Crystal	Symmetry	Case	Functional	Remark	Result
CaSnF6	R-3	at 300 K	DFT-r2SCAN	-	median free path of the heat carriers 2.9 nm; median vg (heat carriers) 2.1 km s⁻¹; τ_median of heat-conducting phonons 1.4 ps
Heusler Pd2MnAl	Fm-3m	Mn 2p core level, reference: ferromagnetic MnP, in space group 62	DFT-r2SCAN	-	binding energy with respect to EF 638.98 eV; BE shift 0.28 eV; initial-state BE shift -0.44 eV; final-state screening contribution to the chemical shift 0.72 eV
orthorhombic KSr(BH₄)₃	Pna2₁, orthorhombic	-	DFT-r2SCAN	-	average phonon frequency of the K atoms 85 cm⁻¹; average phonon frequency of the Sr atoms 104 cm⁻¹; average phonon frequency of the B atoms 558 cm⁻¹; average phonon frequency of the H atoms 1294 cm⁻¹
Sr5Bi2Te2S6	P-3m1	at 300 K	r2SCAN+rVV10	-	a-axis lattice thermal conductivity of a single 100 nm grain 2.6 W/mK; lattice contribution to the thermal conductivity along b within one grain of size 100 nm 2.6 W/mK; lattice thermal conductivity along the c axis within a single 100 nm grain 0.39 W/mK
trigonal ordered WTe₀.₅Se₁.₅	P3m1, trigonal	-	DFT-r2SCAN	signs depend on the cell's orientation	SHG coefficient d33 25.2 pm/V; SHG coefficient d22 -13.9 pm/V; SHG coefficient d31 4.99 pm/V
tetragonal Ca₃SnTe₄	P4/mmm, tetragonal	n-type conduction	HSE06 with spin–orbit coupling	-	maximum power factor per unit relaxation time (PF/τ) for Seebeck magnitudes ≥ 100 μV/K at room temperature 7.8 ×10¹⁰ W/(m K² s); maximum power factor per unit relaxation time (PF/τ) for Seebeck magnitudes ≥ 100 μV/K at 600 K 35 ×10¹⁰ W/(m K² s)
tetragonal Hf₂GaSb₃	P4̄m2, tetragonal	-	PBEsol with spin–orbit coupling	-	electron-phonon resistivity at 300 K 34.0 μΩ-cm
tetragonal SmMnSbO	P4/nmm, tetragonal	-	DFT-r2SCAN	-	F_vib including zero-point energy at 50 K 36 meV/atom; F_vib including zero-point energy at 100 K 32 meV/atom; F_vib including zero-point energy at 200 K 13 meV/atom; F_vib including zero-point energy at 298 K -16 meV/atom; F_vib including zero-point energy at 600 K -146 meV/atom; F_vib including zero-point energy at 1000 K -378 meV/atom
rhombohedral CsPrS₂	R3̄m, rhombohedral	n-type conduction	r2SCAN with spin–orbit coupling	-	Seebeck coefficient at 900 K and a carrier concentration of 1e+18 cm⁻³ -667 μV/K; Seebeck coefficient at 900 K and a carrier concentration of 1e+19 cm⁻³ -469 μV/K; Seebeck coefficient at 900 K and a carrier concentration of 1e+20 cm⁻³ -275 μV/K; Seebeck coefficient at 900 K and a carrier concentration of 1e+21 cm⁻³ -108 μV/K
tetragonal Sr₄CaS₅	I4/mmm, tetragonal	-	r2SCAN and r2SCAN+rVV10	-	ε∞ 4.36; lattice contribution to the permittivity ε_latt 6.50; refractive index n 2.09; double refraction 0.001; reflectance in the transparent region below the gap 0.124; electronic dipole polarizability 33.3 Å³ per formula unit
orthorhombic Mg₆Ge₂Si	Immm, orthorhombic	n-type conduction	r2SCAN with spin–orbit coupling	The undoped crystal's own electrons and holes change the coefficient by 10 μV/K or more up to 10¹⁹ per cm³ at 600 K and up to 10¹⁹ at 900 K, and the second set's often at heavier doping and lower temperature too. Those values hang on the gap, and on giving electrons and holes the same relaxation time. r2SCAN usually makes a gap too narrow. HSE06 gives these bands a gap of 0.47 eV	maximum power factor per unit relaxation time (PF/τ) for Seebeck magnitudes ≥ 100 μV/K at room temperature 7.0 ×10¹⁰ W/(m K² s); maximum power factor per unit relaxation time (PF/τ) for Seebeck magnitudes ≥ 100 μV/K at 600 K 26 ×10¹⁰ W/(m K² s); maximum power factor per unit relaxation time (PF/τ) for Seebeck magnitudes ≥ 100 μV/K at 900 K 65 ×10¹⁰ W/(m K² s)
monoclinic LaNiTeO₆	C2, monoclinic	T = 300 K	r2SCAN+U	-	lattice contribution to the thermal conductivity 6.2 W/mK; lattice thermal conductivity κ_pure of isotopically pure material 6.2 W/mK; polycrystalline lattice thermal conductivity (100 nm grain size) 4.5 W/mK; phonon thermal diffusivity Dph 2.6 mm²/s; ρc_v 2.37 MJ/(m³ K); heat-capacity-weighted anharmonic linewidth-to-frequency ratio in percent 1.5